## LaPd₂ (Cmcm, #63)
r2SCAN results
compression modulus: 97 GPa

## Lu6Y5AgO18 (P-1)
r2SCAN results
compression modulus: 141 GPa

## Y₇Co₆Al₅ (Pmn2₁, #31)
r2SCAN results
compression modulus: 72 GPa

## C11b FeAl₂
r2SCAN results
compression modulus: 126 GPa

## Ba₂Sr₃V₃O₁₃ (P1̄, #2)
r2SCAN+U results
compression modulus: 70 GPa

## Fe₂O₃ (Pbca, #61)
r2SCAN+U results
compression modulus: 208 GPa
experiment: Fe2O3 (hematite, R-3c): bulk modulus 199 GPa (diamond-anvil powder XRD)

## BaNi₂P₄ (Cccm, #66)
PBEsol results
compression modulus: 109 GPa

## Cd₂ZnSe₃ (Pnma, #62)
r2SCAN+rVV10 results
compression modulus: 53 GPa

## NiCd4 (Im-3m)
r2SCAN results
compression modulus: 66 GPa

## Cu₃O₄ (P1̄, #2)
r2SCAN results
compression modulus: 77 GPa

## Lu₂Te₃ (Fddd, #70)
r2SCAN+D4 results
compression modulus: 38 GPa

## Li2Ca2MgSn2Te6 (R-3m)
r2SCAN+rVV10 results
compression modulus: 41 GPa

## In3GaO6 (Pnma)
r2SCAN results
compression modulus: 180 GPa

## BiZnO₂Cl (P4mm, #99)
r2SCAN results
compression modulus: 68 GPa

## Ta₃TcS₆ (P6₃22, #182)
r2SCAN results
compression modulus: 125 GPa

## Fe₃SnGe (R3̄m, #166)
r2SCAN results
compression modulus: 96 GPa